A surface O atom (bonded to 5 Mg, and to Cl of the adsorbate; 0.2 Å above the adsorbate-free surface's top heavy atom) beside intact adsorbed ClF3 on bare MgO (100) substrate (surface concentration Γ = 0.71 nm⁻²) was studied in r2SCAN on r2SCAN+rVV10 geometries (remark: at best metastable, as a reacted form is lower; less sure, as electrons probably drifted into a level that the hole pulls down), where its O Bader charge (core-hole state, incl. hole charge) equals -0.81 e.

Within DFT (r2SCAN), the chlorine-yttrium pair (Cl_O–Y_Zr) in m-O2Zr (q = 0, 3-fold coordinated O site, host O–Zr bond lengths 2.05–2.16 Å) is found to have a Bader charge of one O atom 4.9 Å from the defect center of -1.34 e.

An O atom (bonded to Mo) of intact adsorbed MoO2Cl2 on hydroxylated hexagonal La2O3(0001), with 10.0 OH per nm² (coverage 0.83 per nm²) was studied in r2SCAN on r2SCAN+rVV10 geometries (remark: one of several forms of this termination; the surface is metastable, as it has a lower form; partly dissociated, with a bond stretched by over 18%; a bond of the surface opens; a little less sure, as it converged slowly), where its O Bader charge (core-hole state, incl. hole charge) equals -0.57 e and its Bader electrons gained by the adsorbate upon core-hole creation (overestimates the charge transfer) equals 0.34.

A surface O atom (bonded to 2 Hf, and to C of the adsorbate; 0.1 Å below the adsorbate-free surface's top heavy atom) beside intact adsorbed hexafluoroacetylacetone (enol) on fluorinated monoclinic HfO2(001), with 7.6 bridging F per nm² (coverage 0.95 per nm²) was studied in r2SCAN on r2SCAN+rVV10 geometries (remark: one of several forms of this termination; the surface is metastable, as it has a lower form; at best metastable, as a reacted form is lower), where its net Bader charge of the oxygen atom in the ground state equals -1.20 e and its O Bader charge (core-hole state, incl. hole charge) equals -0.72 e.

Within DFT (r2SCAN), an extra O atom in amorphous Ru80P20 (in one cell, at the most stable site, with nearby atoms Ru 1.92, Ru 2.04, Ru 2.05, Ru 2.10 Å away) (remark: a most stable site has a host atom moved to another place, and a lower one may have been missed; a learned potential made the glass) is found to have a Bader charge on O of -0.95 e, an approximate volume change per added O atom of 9.6 Å3 and a largest single-atom displacement in the host matrix (species: P) of 1.96 Å.

The zirconium-zirconium pair (Zr_Sc–Zr_Sc) in C-type O3Sc2 (q = 0, 6-fold coordinated Sc site, host Sc–O bond lengths 2.08–2.16 Å) was studied in DFT (r2SCAN), where its Bader charge of one O atom 1.3 Å from the defect center equals -1.37 e, its Bader charge of one O atom 2.5 Å from the defect center equals -1.39 e, its mean QTAIM charge q(O) of 2 atoms 2.7 Å from the centre of the defect equals -1.39 e, its mean QTAIM charge q(O) of 3 atoms 2.8 Å from the centre of the defect equals -1.38 e, its Bader charge of one Sc atom 2.8 Å from the defect center equals 2.07 e and its Bader charge of one Sc atom 3.0 Å from the defect center equals 1.96 e.

A surface O atom (bonded to H and Ge, and to Al of the adsorbate; level with the adsorbate-free surface's top heavy atom) beside the adsorbed product of the step O-H* + AlMe3 → O-AlMe2* + CH4 on OH- and H-passivated Ge(100)-2×1 (one of each per dimer, OH lining one side of the row and H the other) (surface concentration Γ = 0.78 nm⁻²) was studied in r2SCAN on r2SCAN+rVV10 geometries (remark: the product may have lower forms), where its net Bader charge of the oxygen atom in the ground state equals -1.37 e and its O Bader charge (core-hole state, incl. hole charge) equals -0.86 e.

Within r2SCAN on r2SCAN+rVV10 geometries, a surface O atom (bonded to H and Si, and to In of the adsorbate; donating an H bond to O; level with the adsorbate-free surface's top heavy atom) beside intact adsorbed InMe3 on α-quartz SiO2(10-10) surface with vicinal silanols at 7.6 per square nanometre (surface concentration Γ = 0.76 nm⁻²) is found to have a net Bader charge of the oxygen atom in the ground state of -1.51 e and an O Bader charge (core-hole state, incl. hole charge) of -0.90 e.

An O atom (in C6H14O2Ti; bonded to C and Ti; one of 2 alike) of the adsorbed product of the step O-H* + O-Ti(OiPr)3* → (O)2Ti(OiPr)2* + iPrOH (earlier: Ti(OiPr)4 binds at O-H and loses OiPr as iPrOH) on amorphous InGaZnO4 with 6.9 OH groups/nm² (surface concentration Γ = 0.86 nm⁻²) was studied in r2SCAN on r2SCAN+rVV10 geometries (remark: one small patch, and a learned potential made the glass; the surface is metastable, as it has a lower form; the product may have lower forms), where its net Bader charge of the oxygen atom in the ground state equals -1.17 e, its O Bader charge (core-hole state, incl. hole charge) equals -0.70 e, its Bader electrons gained by the adsorbate upon core-hole creation (overestimates the charge transfer) equals 0.26 and its peak-to-peak variation of the initial-state oxygen 1s shift among like atoms equals 0.11 eV.

A surface O atom (bonded to Ga, and to Mo of the adsorbate; 1.0 Å above the adsorbate-free surface's top heavy atom) beside reacted MoF6 (split into F4Mo (on Ga and O) and 2 × F (on Ga)) on bare β-Ga2O3(010) (coverage 0.73 per nm²) was studied in r2SCAN on r2SCAN+rVV10 geometries (remark: the surface is metastable, as it has a lower form; other products may be lower), where its net Bader charge of the oxygen atom in the ground state equals -0.93 e.

An O atom (bonded to C, and to Si of the surface; one of 2 alike) of intact adsorbed CoCp(CO)2 on beta-Si3N4 (0001) (clean surface) (surface concentration Γ = 0.67 nm⁻²) was studied in r2SCAN on r2SCAN+rVV10 geometries (remark: the surface is metastable, as it has a lower form), where its net Bader charge of the oxygen atom in the ground state equals -1.32 e, its O Bader charge (core-hole state, incl. hole charge) equals -0.78 e and its Bader electrons gained by the adsorbate upon core-hole creation (overestimates the charge transfer) equals 0.38.

A surface O atom (bonded to H and Zn, and to Si of the adsorbate; donating an H bond to O; 0.6 Å above the adsorbate-free surface's top heavy atom) beside intact adsorbed SiF4 on hydroxylated wurtzite ZnO(0001), with 5.6 bridging OH per nm² (coverage 0.92 per nm²) was studied in r2SCAN on r2SCAN+rVV10 geometries (remark: the slab has an unscreened polarization field; a bond of the surface opens), where its net Bader charge of the oxygen atom in the ground state equals -1.46 e and its O Bader charge (core-hole state, incl. hole charge) equals -0.94 e.

Within r2SCAN on r2SCAN+rVV10 geometries, a surface O atom (bonded to H and 2 Al, and to In of the adsorbate; donating an H bond to O; level with the adsorbate-free surface's top heavy atom) beside intact adsorbed In(NMe2)3 on hydroxylated α-Al2O3(0001), with 15.3 bridging OH per nm² (coverage 0.73 per nm²) is found to have a net Bader charge of the oxygen atom in the ground state of -1.46 e and an O Bader charge (core-hole state, incl. hole charge) of -1.12 e.

Within DFT (r2SCAN), the hafnium-vacancy pair (Hf_Al–V_La) in rhombohedral AlLaO3 (q = -2) is found to have a Bader charge of one O atom 1.7 Å from the defect center of -1.43 e, a Bader charge of one O atom 1.8 Å from the defect center of -1.44 e, a Bader charge of one O atom 2.0 Å from the defect center of -1.44 e, a Bader charge of one O atom 3.1 Å from the defect center of -1.56 e, a mean Bader charge on the 2 O atoms in the lower-valued of 2 groups at 3.2 Å from the defect centre of -1.55 e and a Bader charge on a single O atom at 3.2 Å from the defect centre, the higher of 2 distinct values there of -1.47 e.

Within r2SCAN on r2SCAN+rVV10 geometries, a surface O atom (bonded to In, and to Zr of the adsorbate; 0.6 Å above the adsorbate-free surface's top heavy atom) beside the adsorbed product of the step O-H* + ZrCp(NMe2)3 → O-Zr(C5H5)(NMe2)2* + HNMe2 on hydroxylated (111)-oriented slab of bixbyite In2O3 with 3.4 bridged OH groups per nm² (surface concentration Γ = 0.56 nm⁻²) (remark: the product may have lower forms) is found to have a net Bader charge of the oxygen atom in the ground state of -1.21 e and an O Bader charge (core-hole state, incl. hole charge) of -0.75 e.

An O atom (bonded to 2 Si of the surface) of adsorbed atomic O on Si0.5Ge0.5(100), with OH on each dimer's Si and H on its Ge, on alternate sides of the row (coverage 0.82 per nm²) was studied in r2SCAN on r2SCAN+rVV10 geometries (remark: one random arrangement of the alloy; a bond of the surface opens), where its net Bader charge of the oxygen atom in the ground state equals -1.65 e, its O Bader charge (core-hole state, incl. hole charge) equals -0.97 e and its Bader electrons gained by the adsorbate upon core-hole creation (overestimates the charge transfer) equals 0.33.